BiSbS3 (Pnma) | r2SCAN+rVV10 | distance to the next valence band 0.00 eV
Ag2HgGeTe3S (Cm) | r2SCAN+rVV10 | distance to the next valence band 0.03 eV
CsIrS2 (R-3m) | r2SCAN | distance to the next valence band 0.56 eV
BaLaSb2S6 (P2_1/c) | r2SCAN+rVV10 | distance to the next valence band 0.00 eV